Calculated properties

## Fe3Co2Ni2 [R3m], Pd substituting for Ni (site 2 of 2), 25% Pd
r2SCAN results
mean density of states in a window of roughly ±0.4 eV centred on EF: 0.925 states/eV per atom
spin polarization ratio near the Fermi energy: -70.70 %
M_tot per cell: 26.81 μB
maximum local spin moment: 2.964 μB